Compound	Space group	Case	Functional	Remark	Result
Y12Sc12ON23	C2	-	DFT (LDA)	-	calculated energy gap between occupied and unoccupied states 0.000 eV
Hg7STe6	I-4m2	v_Hg^{×} (site 1 of 4), 28-atom simulation cell	DFT-HSE06	doubtful: the moment doesn't fit the electron count, so bands are partly filled on this k-mesh	calculated energy gap between occupied and unoccupied states 0.000 eV; total magnetic moment per cell 0.741 μB; largest local magnetic moment (spin contribution) 0.218 μB
LiH2SeI	Pmma	v_I^{×}, 40-atom simulation cell	CAM-B3LYP	-	calculated energy gap between occupied and unoccupied states 4.138 eV; total magnetic moment per cell 1 μB; largest local magnetic moment (spin contribution) 0.245 μB
stannite copper cadmium tin sulfide	-	-	CAM-B3LYP	-	calculated energy gap between occupied and unoccupied states 3.662 eV
Mn3PtS8	R-3m	Pt_S^{×} (next to 3 Mn), 24-atom simulation cell	DFT (LDA)	-	calculated energy gap between occupied and unoccupied states 0.034 eV
CuHg2AlSe4	I-4	-	DFT-PBEsol	-	calculated energy gap between occupied and unoccupied states 0.000 eV
In8TeS2Se5	P3m1	P_S (site 1 of 2), 1/6 substitution	CAM-B3LYP	-	calculated energy gap between occupied and unoccupied states 2.322 eV
IrIn2BiO8	Cmmm	v_O^{×} (next to 1 Bi, 1 In and 1 Ir), 24-atom simulation cell	DFT-HSE06	not the ground state	calculated energy gap between occupied and unoccupied states 1.129 eV; total magnetic moment per cell 4 μB; largest local magnetic moment (spin contribution) 1.000 μB